First-principles data

r2SCAN+rVV10 run on isolated W adatom on Cu(110) under 3% biaxial compressive strain (remark: this method missed its lab check on metal adatoms; the adatom is metastable, as it's lower once it enters or rearranges the surface; the adatom is partly embedded, or the surface buckles under it) finished: adatom adsorption energy, E_ads = E(slab+atom) − E(slab) − E(atom) = -4.531 eV
DFT-PBEsol run on Co adatom on Re(0001) (remark: the same calculation in r2SCAN+rVV10 missed its lab check on metal adatoms) finished: adatom adsorption energy, E_ads = E(slab+atom) − E(slab) − E(atom) = -4.901 eV
r2SCAN+rVV10 run on single Ag atom adsorbed on Si(111) with a monolayer of F (one atop each top-layer Si atom) (remark: this method missed its lab check on metal adatoms; may depend on the cell and k-mesh; an idealized termination) finished: adatom adsorption energy, E_ads = E(slab+atom) − E(slab) − E(atom) = -0.741 eV
RPBE run on Ta/ZrN(100) (single adatom, bare surface) (remark: the same calculation in r2SCAN+rVV10 missed its lab check on metal adatoms; the program warned about an electronic state) finished: adatom adsorption energy, E_ads = E(slab+atom) − E(slab) − E(atom) = -3.911 eV
rev-vdW-DF2 run on isolated Ni adatom on O-terminated TiN(111) (a full O monolayer in place of the next N layer) (remark: the same calculation in r2SCAN+rVV10 missed its lab check on metal adatoms; the program warned about an electronic state; an idealized termination) finished: adatom adsorption energy, E_ads = E(slab+atom) − E(slab) − E(atom) = -2.827 eV
RPBE run on In adatom on Pt(111) (remark: the same calculation in r2SCAN+rVV10 missed its lab check on metal adatoms) finished: adatom adsorption energy, E_ads = E(slab+atom) − E(slab) − E(atom) = -3.261 eV
r2SCAN+rVV10 run on a single Pd adatom on θ-TaN(0001), with a full layer of NH in the places of the next N (remark: this method missed its lab check on metal adatoms; the program warned about an electronic state; the slab's magnetism may be an artefact; an idealized termination) finished: adatom adsorption energy, E_ads = E(slab+atom) − E(slab) − E(atom) = -1.371 eV
r2SCAN+rVV10 run on a single Ge adatom on monolayer 1T-PtS2 (remark: not checked against measurements) finished: adatom adsorption energy, E_ads = E(slab+atom) − E(slab) − E(atom) = -1.843 eV
RPBE run on a single Co adatom on two layers of pseudomorphic Pd on Mo(110) (remark: the same calculation in r2SCAN+rVV10 missed its lab check on metal adatoms; probably depends on the cell's size; the added element's arrangement is assumed) finished: adatom adsorption energy, E_ads = E(slab+atom) − E(slab) − E(atom) = -3.246 eV
RPBE run on B/RuAl(110) (single adatom, bare surface) (remark: not checked against measurements) finished: adatom adsorption energy, E_ads = E(slab+atom) − E(slab) − E(atom) = -6.003 eV
DFT-PBEsol run on single W atom adsorbed on a pseudomorphic Ti bilayer on Ta(110) (remark: the same calculation in r2SCAN+rVV10 missed its lab check on metal adatoms; the added element's arrangement is assumed) finished: adatom adsorption energy, E_ads = E(slab+atom) − E(slab) − E(atom) = -6.664 eV
RPBE run on P adatom on Ru(10-10) (remark: not checked against measurements; the program warned about an electronic state; the slab's magnetism may be an artefact) finished: adatom adsorption energy, E_ads = E(slab+atom) − E(slab) − E(atom) = -5.537 eV
rev-vdW-DF2 run on Ti/NiAl(110) (single adatom, bare surface) (remark: the same calculation in r2SCAN+rVV10 missed its lab check on metal adatoms) finished: adatom adsorption energy, E_ads = E(slab+atom) − E(slab) − E(atom) = -4.127 eV
DFT-PBEsol run on a single Zr adatom on Ag(100) (remark: the same calculation in r2SCAN+rVV10 missed its lab check on metal adatoms) finished: adatom adsorption energy, E_ads = E(slab+atom) − E(slab) − E(atom) = -4.115 eV
r2SCAN+rVV10 run on Na/1T-ZrS2 monolayer (single adatom) (remark: this method missed its lab check on metal adatoms; may depend on the cell and k-mesh) finished: adatom adsorption energy, E_ads = E(slab+atom) − E(slab) − E(atom) = -2.647 eV
DFT-PBEsol run on a single Zn adatom on monolayer 1T-HfS2 (remark: the same calculation in r2SCAN+rVV10 missed its lab check on metal adatoms) finished: adatom adsorption energy, E_ads = E(slab+atom) − E(slab) − E(atom) = -0.233 eV